PBEsol, quasi-harmonic to first order predicts that MoBeB (space group I4_1md) has a PBEsol coefficient of linear thermal expansion (CLTE) at 300 K, averaged over the three axes of 6.5 ppm/K, an average linear thermal expansion coefficient from 300 to 1000 K calculated with PBEsol of 8.3 ppm/K and a GGA-PBEsol mean Grüneisen coefficient at 300 K of 1.66.
PBEsol, quasi-harmonic to first order gives aluminum diboride (AlB2) (space group P6/mmm) a PBEsol coefficient of linear thermal expansion (CLTE) at 300 K, averaged over the three axes of 9.7 ppm/K, an average linear thermal expansion coefficient from 300 to 1000 K calculated with PBEsol of 12.3 ppm/K and a GGA-PBEsol mean Grüneisen coefficient at 300 K of 1.64.
PBEsol, quasi-harmonic to first order gives K2P3 (space group Fmmm) a PBEsol coefficient of linear thermal expansion (CLTE) at 300 K, averaged over the three axes of 37.4 ppm/K, a GGA-PBEsol mean Grüneisen coefficient at 300 K of 1.46 and a PBEsol temperature derivative of pressure at constant volume at 300 K of 1.96 MPa/K.
PBEsol, quasi-harmonic to first order gives Lu2Ni2Zn15 (space group R-3m) a PBEsol coefficient of linear thermal expansion (CLTE) at 300 K, averaged over the three axes of 18.6 ppm/K, a GGA-PBEsol mean Grüneisen coefficient at 300 K of 2.08 and a PBEsol temperature derivative of pressure at constant volume at 300 K of 5.73 MPa/K.